Formula; Case; Method; Remark; Result
amorphous ZrO2; reaction Zr-O + H2O → Zr-OH + H-O of one molecule with one Zr-O bond, at one 2.01 Å bond picked for a low transition state, with the attacked Zr bonded to 7 O, and the leaving O to 2 Zr at an angle of 150° to the bond; rev-vdW-DF2 on r²SCAN+rVV10 geometries; "the same calculation in r2SCAN+rVV10 missed its lab check on reaction energies; a learned potential made the glass; other bonds change too; the search is unsure in glasses with a metal; the molecule falls apart with next to no barrier; the attacked bond doesn't fully break"; product-state energy with the free molecule plus empty glass as the zero of energy (negative = more stable) -0.51 eV
elementary step HN(CH3)2* + * → N(CH3)2* + H* on Ir(111); -; r²SCAN+rVV10//rev-vdW-DF2; the same calculation in rev-vdW-DF2 missed its lab check; "barrier height from the adsorbed reactant to the transition state 1.19 eV; apparent activation barrier, referenced to the gas-phase reactant -0.62 eV"